Computed values

formula & symmetry & case & functional & remark & result \\
\hline
Ge$_7$C & Cm & - & HSE & - & volume per atom 19.9 Å^3/atom \\
Ta$_2$ZrC & Cmmm & +2% biaxial strain in the (001) plane, other dimensions held & HISS & - & calculated band gap 0.00 eV \\
CoLuSi & P4/nmm & - & HSE & - & elastic modulus C$_{33}$ 142.8 GPa; elastic modulus C$_{44}$ 81.97 GPa; isotropic Poisson ratio (VRH) 0.209; longitudinal acoustic velocity (polycrystalline average) 5.032 km/s; speed of sound (shear waves, polycrystal) 3.051 km/s; Θ$_D$ (elastic) 395.1 K \\
Si$_2$STe$_2$Se & Cm & - & vdW-DF2 & - & B$_0$ 12 GPa \\
ZnSr$_2$I$_6$ & C2/m & - & r2SCAN+rVV10 & - & ρ 5.056 g/cc; average distance from each atom to its closest neighbor 3.006 angstrom; lattice parameter a 14.19 angstrom; unit-cell parameter b 4.565 angstrom; length of lattice vector c 10.18 angstrom; conventional unit-cell parameter β 93.64 degrees \\
Mo$_6$Ta & R$\bar{3}$m & +1% biaxial strain in the (0001) plane & r²SCAN & - & volume per atom 16.1 Å^3/atom \\
InRbPH & P6$_3$mc & - & r²SCAN & without LO-TO splitting & highest-frequency Γ mode without LO–TO splitting 1525 cm^-1 \\
Cu$_2$YGeAs & I4mm & on the lattice of YRu2GeAs & GGA-PBEsol & doubtful & average DOS within approximately ±0.2 eV of the Fermi level 0.440 states/eV per atom \\
CsI4K2Tl & P2/m & - & DFT-LDA & - & lowest zone-center optical phonon frequency (negative if imaginary) 20.32 cm^-1 \\
Cs$_2$POF$_5$ & I4mm & - & AM05 & doubtful & hole eff. mass (directional harmonic avg.) 3.582 m₀ \\
RbZnAlBr6 & P312 & - & GGA-PBEsol & - & lowest zone-center optical phonon frequency (negative if imaginary) 47.05 cm^-1; average high-frequency dielectric constant 3.280; orientationally averaged refractive index in the long-wavelength limit 1.811; extraordinary minus ordinary refractive index -0.191 \\
SnMo$_3$W$_3$Ge & R3 & - & HSE & doubtful: it includes the strain energy of another functional's geometry & formation enthalpy 0.13 eV atom⁻¹ \\